{"compound": "Mo2Ta3", "space_group": "R-3m", "system": "neutral Mo-site vacancy (V_Mo), 35-atom cell, Ta-rich growth conditions", "method": "PET-OMat-S (machine-learned potential)", "formation energy [eV]": 2.99}
{"compound": "Cu3S4Ti", "space_group": "I-42m", "system": "neutral Cu-site vacancy (V_Cu) (site 1 of 2), relative to the pure elements, supercell of 32 atoms", "method": "HSE06", "remark": "doubtful: it includes the strain energy of another functional's geometry", "formation energy [eV]": 1.98}
{"compound": "Ga5In2Sb7", "space_group": "P1", "system": "neutral Ga antisite on the In site (Ga_In) (site 1 of 2), relative to the pure elements, supercell of 28 atoms", "method": "PBEsol", "formation energy [eV]": -0.12}
{"compound": "AlGa2N3", "space_group": "C2221", "system": "neutral interstitial H (H_i), relative to the pure elements, supercell of 48 atoms", "method": "OFR2", "remark": "doubtful: it includes the strain energy of another functional's geometry", "formation energy [eV]": 3.18}
{"compound": "GaAl3As3Sb", "space_group": "P3m1", "system": "neutral Al-on-Sb antisite, 32-atom cell, from the pure elements", "method": "HSE06", "remark": "doubtful: it includes the strain energy of another functional's geometry", "formation energy [eV]": 2.30}
{"compound": "As2In7Sb5", "space_group": "P1", "system": "neutral As antisite on the Sb site (As_Sb) (site 3 of 5), relative to the pure elements, supercell of 42 atoms", "method": "TM", "remark": "doubtful: it includes the strain energy of another functional's geometry", "formation energy [eV]": -0.17}
{"compound": "BGa3NP3", "space_group": "Amm2", "system": "neutral Ga antisite on the B site (Ga_B), relative to the pure elements, supercell of 48 atoms", "method": "PET-MAD-S 1.6 (machine-learned potential)", "formation energy [eV]": -0.05}
{"compound": "YScHf2P4", "space_group": "P2/m", "system": "neutral Sc vacancy, 32-atom cell, from the pure elements", "method": "HSE06", "remark": "doubtful: it includes the strain energy of another functional's geometry", "formation energy [eV]": 3.64}
{"compound": "beta2-F6Na2Th", "system": "neutral Na-site vacancy (V_Na), relative to the pure elements, supercell of 27 atoms", "method": "r2SCAN+D3(BJ)", "formation energy [eV]": 7.40}
{"compound": "AuCo2Hf5", "space_group": "I4/mcm", "system": "neutral Hf interstitial (Hf_i), relative to the pure elements, supercell of 32 atoms", "method": "SevenNet-l3i5 (machine-learned potential)", "formation energy [eV]": 1.97}
{"compound": "Br2CsTl", "space_group": "R-3m", "system": "neutral Cs-site vacancy (V_Cs), relative to the pure elements, supercell of 28 atoms", "method": "r2SCAN", "formation energy [eV]": 4.59}
{"compound": "NbMoSe4", "system": "neutral Nb vacancy in a sheet, 36-atom cell, from the pure elements", "method": "PET-OMAD-S (machine-learned potential)", "formation energy [eV]": 6.42}